Computed values

Compound, Space group, Case, Functional, Result
Y3ScPt12, P4/mmm, "Zr-on-Y substitution (ZrY) (site 2 of 2), 1 in every 6 substituted", r²SCAN, lattice constant a 4.063 Å; lattice constant c 16.22 Å; mean distance from the doped site to its 12 nearest neighbours 2.851 Å; change in volume per atom -0.763 %
Y3AlN, Pm-3m, "Co-on-Al substitution (CoAl), 1 in every 7 substituted", PBEsol, substitution energy 2.55 eV
V2TiO5, Cmcm, "(001) facet, film 9.7 angstroms in thickness", PBEsol, surface energy 1.17 J/m²
Ba2Cu2BiS5, C2/m, -, r²SCAN, formation energy -1.22 eV per atom